{"formula": "beta-silicon nitride", "case": "(O_N + V_N) complex, charge +1, spin 1/2, on the N site with 3 Si at a mean 1.73 Å and the N site with 3 Si at a mean 1.74 Å, about Cs symmetry, nucleus: N with 3 Si at 1.71 to 1.75 Å, 3.6 Å from the atom with the most spin, mean of 2 alike", "xc": "hybrid DFT (HSE06)", "remark": "this charge is never the stable one", "a_iso(¹⁴N) [MHz]": 7.68, "dipolar hyperfine coupling T of ¹⁴N (A∥ = A_iso + 2T) [MHz]": 1.22, "¹⁴N NQCC [MHz]": -2.31, "η": 0.22, "net unpaired spin inside the atomic Voronoi polyhedron [electrons]": 0.022, "s-projected spin magnetization within the atom's PAW sphere [electrons]": 0.003}